Calculated properties

Within DFT-r2SCAN, a Ga atom (bonded to 5 O; 2.41 Å from the defect) at interstitial H (charge +1; as a hydroxyl; nearest metals Ga at 2.4 Å, In at 2.5 Å, In at 2.7 Å, In at 2.9 Å and In at 3.0 Å) in amorphous InGaZnO4 (remark: such values missed their lab check; a learned potential made the glass) is found to have a quadrupole coupling C_Q of ⁷¹Ga of 15.0 MHz and a field-gradient asymmetry η of 0.58.